1. F at the Σ11 (113)[1-10] symmetric tilt grain boundary in fcc Ir, one solute atom per 0.86 nm²: r2SCAN meta-GGA (remark: only its sign was checked against measurements) Rice-Wang change in the work of separation per solute atom (negative if embrittling) (solute at its most stable site on either fracture surface) -3.71 eV, change in the work of separation per area (solute at its most stable site on either fracture surface) -0.69 J/m²
2. amorphous-phase In₂O₃, 10 O atoms (those within 4 Å of the defect) at an O vacancy (charge +2; the missing O was bonded to 4 In; nearest metals In at 2.3 Å, In at 2.5 Å, In at 2.5 Å, In at 2.6 Å and In at 3.1 Å): r2SCAN meta-GGA (remark: not checked against measurements; a learned potential made the glass; without the cell's charged background, about 0.2 eV higher per unit of positive charge) mean initial-state O 1s binding-energy shift (relative to the same atoms without the defect) 0.37 eV
3. orthorhombic dinickel silicide (Ni₂Si) (space group Pnma), slip along [010] on the (001) plane, interplanar spacing at the slip plane 0.61 Å, lattice parameters b < a < c: r2SCAN meta-GGA slip vector length 3.698 Å
4. monoclinic zirconia, Cu_Zr center, charge -3, atom: O with 3 Zr at 2.05 to 2.17 Å, 3.1 Å from the defect: r2SCAN meta-GGA Bader charge of O (ground state) -1.32 e, change in the Bader charge of O (from the perfect crystal) 0.04 e
5. amorphous Ga-Zn oxide (Ga:Zn = 5:1), Ga atom (neighbours O at 1.84, 1.86 and 1.97 Å; nearest metal Zn at 3.02 Å; 1.81 Å from the defect) with the most spin in its sphere at an O vacancy (charge +1; the missing O was bonded to 2 Ga and 1 Zn; nearest metals Ga at 1.8 Å, Zn at 2.0 Å, Ga at 2.7 Å, Ga at 3.2 Å and Ga at 3.7 Å): HSE06 on r2SCAN geometries (remark: not checked against measurements; a learned potential made the glass; this method's Ga and In couplings were 30 to 70% too small in two measured radicals; the isotropic part lacks core polarization; this form is never the stable one in HSE06) isotropic ⁶⁹Ga hyperfine coupling 2649 MHz, principal ⁶⁹Ga hyperfine value (smallest in size) 2578 MHz, principal ⁶⁹Ga hyperfine value (middle in size) 2581 MHz, principal ⁶⁹Ga hyperfine value (largest in size) 2789 MHz
6. the reaction SiHI* → SiI* + H* on Si-terminated MnP-type RhSi(011) (axes b < a < c): RPBE//rev-vdW-DF2 activation barrier from the adsorbed reactant 0.41 eV
7. transfer of one N(CH₃)₂ ligand from adsorbed Al(N(CH₃)₂)2(Me-amd) to the Al/Sc-terminated Al₃Sc(111) surface to leave adsorbed Al(N(CH₃)₂)(Me-amd), Me-amd: N,N'-dimethylacetamidinate: RPBE//rev-vdW-DF2 (remark: this method puts whole depositions too far uphill) reaction energy (each species adsorbed separately) -0.52 eV
8. reaction TeF⁺(g) → Te(g) + F⁺(g): ωB97M-V//ωB97X-D3(BJ) (remark: not checked against measurements) dissociation energy at 0 K 11.74 eV